Task: estimate the r²SCAN result for a Ga atom (bonded to 4 O at 1.80 to 1.87 Å) in a-InGaZnO<sub>4</sub> model prepared by cooling at 3 K/ps (defect-free, melt-quenched sample 3) (remark: such values missed their lab check; a learned potential made the glass; the sign means little, as η is near 1).
Answer: gallium-71 quadrupolar coupling C_Q -12.8 MHz and η (EFG) 0.97